We ran r²SCAN on Fe2PtGe (No. 123) and found that its crystal density is 11.58 g/cm3, its atomization energy per atom is 4.89 eV/atom and its density of states at the Fermi energy is 0.587 per eV per atom.
We ran r²SCAN on Ag2HfO3 (P31m) and found that its crystal density is 8.06 g/cm3, its ΔE vs. competing phases is 53 meV per atom and its atomization energy per atom is 5.36 eV/atom.
When Ti3Os2Ir2Si (Pn-3m) is calculated with r²SCAN, the crystal density is 13.69 g/cm3, the ΔE vs. competing phases is 187 meV per atom, the atomization energy per atom is 6.85 eV/atom and the density of states at the Fermi energy is 0.95 per eV per atom.
We ran r²SCAN+rVV10 on LiLa2FeO6 (No. 148) and found that its crystal density is 6.55 g/cm3, its ΔE vs. competing phases is -85 meV per atom and its atomization energy per atom is 6.06 eV/atom.
Experimentally, Sc2Se3 (Fddd) has a cohesive energy of 4.91 eV per atom (heats of formation). Experimentally, Sc2Se3 (Sc2S3 type, orthorhombic, Fddd) has a density of 4.55 g/cm³ (298 K). We ran r²SCAN+rVV10 on Sc2Se3 (Ia-3) and found that its crystal density is 4.45 g/cm3, its ΔE vs. competing phases is 59 meV per atom and its atomization energy per atom is 5.21 eV/atom.
We ran r²SCAN+rVV10 on NiPtBi2 (No. 164) and found that its crystal density is 13.38 g/cm3, its ΔE vs. competing phases is 66 meV per atom, its atomization energy per atom is 4.17 eV/atom and its density of states at the Fermi energy is 0.53 per eV per atom.
We ran r²SCAN on BaSr2IF5 (No. 129) and found that its crystal density is 4.65 g/cm3 and its atomization energy per atom is 5.10 eV/atom.
When ordered BeSn0.5Si0.5As2 (No. 4) is calculated with r²SCAN, the crystal density is 4.69 g/cm3 and the atomization energy per atom is 3.61 eV/atom.
When Ce8Pt2ZrO20 (No. 12) is calculated with r²SCAN, the crystal density is 7.83 g/cm3 and the atomization energy per atom is 6.67 eV/atom.
We ran r²SCAN+rVV10 on MgCuGaSn3As6 (No. 4) and found that its crystal density is 5.21 g/cm3, its ΔE vs. competing phases is 104 meV per atom, its atomization energy per atom is 3.29 eV/atom and its density of states at the Fermi energy is 0.14 per eV per atom.
When V3Pd2C2 (No. 166) is calculated with r²SCAN, the crystal density is 8.03 g/cm3, the ΔE vs. competing phases is 39 meV per atom, the atomization energy per atom is 5.81 eV/atom and the density of states at the Fermi energy is 0.79 per eV per atom.
When Mg8Mo16O31N (Cm) is calculated with r²SCAN+U, the crystal density is 5.50 g/cm3 and the ΔE vs. competing phases is 27 meV per atom.
We ran r²SCAN on PdGeO3 (No. 62) and found that its crystal density is 6.47 g/cm3, its ΔE vs. competing phases is 190 meV per atom and its atomization energy per atom is 4.44 eV/atom.
When Si3O4 (No. 5) is calculated with r²SCAN, the crystal density is 2.61 g/cm3, the ΔE vs. competing phases is 216 meV per atom and the atomization energy per atom is 5.97 eV/atom.
We ran r²SCAN0 on Ca7Mg16BeF48 (No. 8) and found that its crystal density is 2.88 g/cm3.
We ran r²SCAN+rVV10 on K2Ba3Hf2O5ClF5 (No. 129) and found that its crystal density is 5.67 g/cm3, its ΔE vs. competing phases is 31 meV per atom and its atomization energy per atom is 5.96 eV/atom.
When TiTaAl6 (No. 123) is calculated with r²SCAN, the crystal density is 5.17 g/cm3, the ΔE vs. competing phases is 2 meV per atom and the density of states at the Fermi energy is 0.24 per eV per atom.
We ran r²SCAN+U on Cu3Pt2Ta2O12 (No. 201) and found that its crystal density is 8.99 g/cm3 and its ΔE vs. competing phases is 22 meV per atom.
We ran r²SCAN on Sc2Ti6N7 (No. 212) and found that its crystal density is 4.96 g/cm3, its ΔE vs. competing phases is 19 meV per atom, its atomization energy per atom is 6.57 eV/atom and its density of states at the Fermi energy is 0.26 per eV per atom.
We ran PBEsol on NpPt3 (No. 194) and found that its crystal density is 19.86 g/cm3, its ΔE vs. competing phases is 20 meV per atom and its density of states at the Fermi energy is 3.02 per eV per atom.
We ran r²SCAN+rVV10 on Sr2AuO3 (No. 12) and found that its crystal density is 7.30 g/cm3 and its atomization energy per atom is 4.86 eV/atom.
We ran r²SCAN on Ba2YPd3 (P-4m2) and found that its crystal density is 6.61 g/cm3, its ΔE vs. competing phases is 88 meV per atom, its atomization energy per atom is 4.03 eV/atom and its density of states at the Fermi energy is 0.50 per eV per atom.
We ran r²SCAN on Co5Pt7 (No. 8) and found that its crystal density is 16.70 g/cm3, its ΔE vs. competing phases is 45 meV per atom, its atomization energy per atom is 5.38 eV/atom and its density of states at the Fermi energy is 0.61 per eV per atom.
When Sc4TaC4Br (No. 166) is calculated with r²SCAN, the crystal density is 5.82 g/cm3, the ΔE vs. competing phases is 45 meV per atom, the atomization energy per atom is 6.51 eV/atom and the density of states at the Fermi energy is 0.15 per eV per atom.